{"formula": "CHN5O3", "sg": "Cc, monoclinic", "xc": "r²SCAN+D3(BJ)", "remark": "doubtful", "conduction-band effective mass [m_0]": 8.45}
{"formula": "RbCoO2", "sg": "P63/mmc, hexagonal", "xc": "r2SCAN meta-GGA", "conduction-band effective mass [m_0]": 1.50}
{"formula": "Sr2AlNbO6", "sg": "Fm-3m, cubic", "case": "under biaxial strain of +2.25% in the (111) plane, other dimensions fixed", "xc": "BEEF-vdW", "remark": "doubtful: the result may have an error that comes from the set-up or the analysis", "conduction-band effective mass [m_0]": 1.02}
{"formula": "C4H10N4S2", "sg": "P21/c, monoclinic", "xc": "r²SCAN+D3(BJ)-ATM", "conduction-band effective mass [m_0]": 1.20}
{"formula": "C4H5N3O5", "sg": "P-1, triclinic", "case": "at p = 2 GPa", "xc": "DFT-LDA", "remark": "doubtful", "conduction-band effective mass [m_0]": 5.04}
{"formula": "MgIn2O4", "sg": "Cmce, orthorhombic", "xc": "HSE06 hybrid DFT", "conduction-band effective mass [m_0]": 0.25}
{"formula": "Ga2AlB3N6", "sg": "P-62m, hexagonal", "xc": "r²SCAN+D3(BJ)", "conduction-band effective mass [m_0]": 0.67}
{"formula": "LiCuBi2O2S2", "sg": "P-4m2", "xc": "WC", "conduction-band effective mass [m_0]": 0.34}
{"formula": "Si2CN4", "sg": "Aea2, orthorhombic", "case": "-1.5% isotropic strain within the (010) plane", "xc": "GLLB-SC", "conduction-band effective mass [m_0]": 1.25}
{"formula": "InAlTeSe2", "sg": "Cm", "xc": "TASK", "conduction-band effective mass [m_0]": 0.24}
{"formula": "H6VO3F3", "sg": "R3m", "case": "at 3 GPa", "xc": "v2-sregTM", "remark": "doubtful", "conduction-band effective mass [m_0]": 8.18}
{"formula": "ordered CrSeCl0.5I0.5", "sg": "Pmm2, orthorhombic", "xc": "r²SCAN+rVV10", "remark": "doubtful", "conduction-band effective mass [m_0]": 0.58}
{"formula": "Zn4HgSeTe4", "sg": "P1", "xc": "GGA-PBEsol", "conduction-band effective mass [m_0]": 0.06}
{"formula": "C3Br5AuClN", "sg": "P21/m, monoclinic", "xc": "optB88-vdW", "remark": "doubtful: the cell's symmetry or starting geometry may have kept it from a lower structure", "conduction-band effective mass [m_0]": 1.64}
{"formula": "Na2SrSiSe4", "sg": "I-42m", "xc": "MVS", "conduction-band effective mass [m_0]": 0.46}
{"formula": "CsRbHgTe", "sg": "P-43m, cubic", "xc": "PBEsol+D3(BJ)", "conduction-band effective mass [m_0]": 0.36}
{"formula": "C2H2Cl4", "sg": "P21/c", "xc": "rev-vdW-DF2", "remark": "doubtful", "conduction-band effective mass [m_0]": 3.43}
{"formula": "Sc2BiSbS6", "sg": "Cm", "xc": "rVV10", "conduction-band effective mass [m_0]": 0.62}
{"formula": "HgCd2S2Se", "sg": "R3m, rhombohedral", "xc": "r2SCAN meta-GGA", "conduction-band effective mass [m_0]": 0.07}
{"formula": "C7H8P4Te", "sg": "P21, monoclinic", "xc": "r²SCAN+D4", "conduction-band effective mass [m_0]": 3.99}
{"formula": "α-KrF2", "sg": "I4/mmm", "case": "at 1.5 GPa", "xc": "vdW-DF2", "conduction-band effective mass [m_0]": 1.05}
{"formula": "CsGeTaS5", "sg": "P-1", "case": "+3.6% biaxial strain in the (001) plane, other dimensions held", "xc": "GGA-PBEsol", "remark": "doubtful", "conduction-band effective mass [m_0]": 0.59}
{"formula": "Sr2BiSbO6", "sg": "R-3, rhombohedral", "case": "at p = 12 GPa", "xc": "GGA-PBEsol", "remark": "doubtful", "conduction-band effective mass [m_0]": 0.81}
{"formula": "ilmenite-type ZnSiO3", "sg": "R-3, rhombohedral", "case": "+2% isotropic strain within the (10-10) plane", "xc": "PBEsol+D3", "conduction-band effective mass [m_0]": 0.33}
{"formula": "C6H8N2O4S", "sg": "P21/m, monoclinic", "xc": "rVV10", "conduction-band effective mass [m_0]": 2.78}
{"formula": "Cs2KCoC6N6", "sg": "Fm-3m", "xc": "HSE06 hybrid DFT", "remark": "doubtful: two programs disagree under PBEsol", "conduction-band effective mass [m_0]": 0.70}
{"formula": "C13H10P4O5", "sg": "C2, monoclinic", "xc": "rVV10", "conduction-band effective mass [m_0]": 2.68}
{"formula": "delafossite CuInO2", "sg": "R-3m, rhombohedral", "case": "under +3.38% shear between [0001] and [11-20]", "xc": "GGA-PBEsol", "conduction-band effective mass [m_0]": 0.50}
{"formula": "BaZnGe2O6", "sg": "R-3, rhombohedral", "case": "lattice parameters set to SrZnGe2O6 values", "xc": "mBJ", "conduction-band effective mass [m_0]": 0.51}
{"formula": "Ba2LaSbO6", "sg": "R-3, rhombohedral", "case": "-1% isotropic strain within the (0001) plane", "xc": "DFT-LDA", "conduction-band effective mass [m_0]": 0.62}
{"formula": "InSbSe3", "sg": "P3m1, trigonal", "xc": "DFT-LDA", "remark": "doubtful: the gap is so narrow that the bands may be inverted", "conduction-band effective mass [m_0]": 0.24}
{"formula": "skippenite (Bi2Se2Te)", "sg": "R-3m, rhombohedral", "case": "+1.2% strain applied along the [0001] axis", "xc": "rev-vdW-DF2", "conduction-band effective mass [m_0]": 0.12}